First-principles data

formula, case, method, remark, result
acetic acid-assisted cleavage of the Si-Si bond in the Si model cluster Si(SiH3)F2-SiH3 by HF in water, "associative mechanism, 3 additional explicit waters, preformed etchant complex at 1 mol/L", ωB97M-V/SMD//B3LYP-D4, "this method missed its lab check; no saddle was found, so a constrained structure stands in for it", "E_el(TS2, Si–Si breaking) − E_el(separated reactants) 19.9 kJ/mol"
"La/Nb co-substituted Pca2₁ HfO2 (La on 3.12% of cation sites, Nb on 3.12% of cation sites)", "0 GPa, one Hf30LaNbO64 quasirandom supercell, spatially uniform +P to −P switching, cross-plane oxygen motion through Pbcm", r2SCAN, the same calculation in r2SCAN+rVV10 missed its lab check; real films switch at far lower fields, "intrinsic coercive field from the maximum slope of the switching path, forward 18.4 MV/cm; intrinsic coercive field from the maximum slope of the switching path, backward 19.0 MV/cm"
SiH2N(CH3)2(ads) → SiHN(CH3)2(ads) + H(ads) on Si-terminated NbSi2(10-12), -, harmonic transition-state theory on optB88-vdW//rev-vdW-DF2, the same calculation in rev-vdW-DF2 missed its lab check on barriers, "log10 of the forward rate constant in s⁻¹ at 200 °C 9.0; log10 of the forward rate constant in s⁻¹ at 300 °C 9.7; log10 of the forward rate constant in s⁻¹ at 400 °C 10.2; log10 of the reverse rate coefficient in s⁻¹ per surface site at 300 °C, for unit coverages of the reacting species 9.0"
a-SiO2 slab with a surface OH concentration of 4.1 per nm², "reaction O-H* + SiH2Me2 → O-SiHMe2* + H2 (first ligand exchange), 1.45 nm² surface cell", r2SCAN+rVV10, one patch of a glass that a learned potential made, zero-point energy correction to the activation barrier from the adsorbed state -0.13 eV; ZPE contribution to the barrier height measured from the separated reactants -0.10 eV; ZPE contribution to the adsorption energy of the intact reactant 0.03 eV; ZPE(separated products) − ZPE(separated reactants) -0.20 eV